crystal; space group; method; remark; top optical phonon [cm-1]
orthorhombic Li₂Zn; Cmcm; hybrid DFT (HSE06); without LO-TO splitting; 392